First-principles data

With r²SCAN+rVV10, we obtain for YAg3P2S8 [C2/c] a ρ of 4.00 g/cm³, an energy above the convex hull of competing phases of -2 meV per atom and a cohesive energy (E_coh) of 3.92 eV/atom.
With r²SCAN, we obtain for Mg8AlSn7As16 [I-4] a ρ of 4.28 g/cm³, an energy above the convex hull of competing phases of 29 meV per atom, a cohesive energy (E_coh) of 3.10 eV/atom and a N(EF) of 0.27 per eV per atom.